Simulation summary

crystal; space group; system; method; remark; result
amorphous-phase Y2Si2O7; -; reaction Si-O + HF → Si-F + H-O of one molecule with one Si-O bond, for one representative 1.67 Å Si–O bond, attacked Si coordinated by 4 O, leaving O by 2 Si, Si–O–Si angle 123°; rev-vdW-DF2 on r²SCAN+rVV10 geometries; "barely checked against measurements; a learned potential made the glass; other bonds change too; probably about 0.2 eV too low, to judge by coupled cluster on molecules; the search is unsure in glasses with a metal; the highest of 2 saddles; the H passes by way of another atom; a higher saddle may lie on the way"; "transition-state energy (relative to the free gas and the empty glass) 1.52 eV; activation barrier (from the molecule's lowest state beside the bond) 2.42 eV"
Ga-Zn-O in the amorphous phase (Ga:Zn at. ratio 1:1); -; "O atom (of a hydroxyl; neighbours Ga at 1.95 Å (which has 5 O), Zn at 2.07 Å (5 O); H at 0.976 Å; 0.98 Å from the defect) at an O vacancy holding two H (charge +2; as one H on metal and a hydroxyl; the missing O was bonded to 2 Ga and 1 Zn; nearest metals Ga at 1.5 Å, Zn at 2.4 Å, Ga at 2.5 Å, Zn at 3.1 Å and Zn at 3.3 Å)"; LAK ΔSCF on r²SCAN geometries; "a learned potential made the glass; without the cell's charged background, about 0.2 eV higher per unit of positive charge"; core-level O 1s binding-energy shift (relative to its element's mean in the defect-free film) 1.38 eV
bixbyite indium oxide; -; N_{O}-Zn_{In}, charge +2, C1 symmetry, local vibrational mode: the only one, mainly a stretch of O-N; DFT-r2SCAN; its lab check passed, but had no case like this; "harmonic wavenumber 1384 cm-1; harmonic wavenumber (¹⁵N in place of ¹⁴N at the defect's N) 1360 cm-1; harmonic wavenumber (¹⁸O in place of ¹⁶O at an O 1.26 Å from the defect's N) 1348 cm-1"
Nb in place of one Co atom 4.1 Å below the Al/Co-terminated CoAl(110) surface; -; -; rev-vdW-DF2; -; "height of Nb above the clean surface's top atoms -3.95 Å; displacement of Nb from the lattice site 0.19 Å; distance from Nb to the nearest Al 2.59 Å; distance from Nb to the nearest Co 2.63 Å; Bader charge of Nb -0.26 e; largest displacement of a host atom 0.30 Å"
trimolybdenum silicide; Pm-3n; bound Ar–vacancy pair, with the vacancy on the Mo site,, argon with 10 Mo and 4 Si in its coordination shell; DFT-r2SCAN; -; "shortest Ar-Mo distance 2.39 Å; shortest Ar-Si distance 2.82 Å; distance of Ar from the nearest ideal Mo site (a vacated one) 0.00 Å"
wurtzite GaN; P63mc; Fe on Ga's site next to Sn on Ga's site, charge 0, spin 2, about Cs symmetry, nucleus: Ga with 4 N at 1.91 to 1.96 Å, 3.13 Å from the atom with the most spin, mean of 2 alike; PBEsol on HSE06 geometries; the isotropic part lacks core polarization; "isotropic ⁶⁹Ga hyperfine coupling a 14.4 MHz; axial ⁶⁹Ga hyperfine coupling b (A∥ = a + 2b) 0.87 MHz"
cluster of 3 Bi atoms on a WS2 monolayer; -; lowest-lying isomer found, unreacted with the support; DFT-PBEsol; the same calculation in r2SCAN+rVV10 missed its lab check; "binding energy per atom against isolated adatoms (positive if bound) 1.75 eV; energy to detach one atom as an isolated adatom 2.47 eV; binding energy per atom against free atoms (positive if bound) 1.98 eV"
amorphous In-Ga oxide (In:Ga = 1:2); -; "Ga atom (bonded to 3 O and 1 H; to 4 O without the defect; 1.69 Å from the defect) at an O vacancy holding one H (charge +1; as H on metal; the missing O was bonded to 2 Ga; nearest metals Ga at 1.8 Å, Ga at 2.0 Å, Ga at 2.7 Å, In at 3.3 Å and In at 3.6 Å)"; HSE06 on r²SCAN geometries; "such values missed their lab check; a learned potential made the glass"; quadrupole coupling C_Q of ⁷¹Ga -26.8 MHz
adsorbate-free Si(001)-(2x1); -; gain peak (mostly the symmetric Ge-H stretch of GeH3 bonded to Ge) in the infrared difference spectrum (after less before, reacting groups only, field normal to the surface, 20 cm-1 line width) of the step GeH4(g) → GeH3* + H* (at neighbouring atoms of two dimers in one row (bare Si and bare Ge)), 2.4 nm² per periodic cell; r²SCAN+rVV10; "not checked against measurements; the product may have lower forms"; infrared intensity gained (per cell, as that of one line of the same height) 32 km/mol
the aqueous conversion of [Ba(C2O4)(H2O)8] (tricapped trigonal prismatic, singlet, ligand bound by 1 carboxyl O) to [Ba(C2O4)(H2O)5] (pentagonal bipyramidal, singlet, ligand bound by 2 carboxyl O); -; "balanced by liquid water; ligand, in any protonation state: oxalate"; LC-ωPBE-D3(BJ)/SMD//B3LYP-D4 with no outer waters; not checked against measurements; standard Gibbs energy change at 25 °C -26.0 kJ/mol
reaction Al(CH3)3* → Al(CH3)2* + CH3* on Al/Ir-terminated IrAl(110) precovered with 2.9 CH2CHCH2 per nm²; -; slab cell with a surface area of 1.02 nm²; r²SCAN+rVV10//rev-vdW-DF2; "the same calculation in rev-vdW-DF2 missed its lab check on clean surfaces' barriers; a bond is so stretched that an adsorbate may be little more than its pieces; an adsorbed state may be short-lived; it may split as it lands; no saddle, as the path falls straight to the products"; energy of the proposed path's top above the adsorbed reactant 0.12 eV
near-interface V_Ga at Al2SiO5/GaN(0001); -; interface 1: Ga-polar GaN(0001) against Al2SiO5, site 6.1 Å into GaN with 4 N neighbours; DFT-HSE06; "one site in one model; this method missed its lab check"; isotropic N-14 hyperfine coupling of the atom with the most spin (charge state -2) 38.3 MHz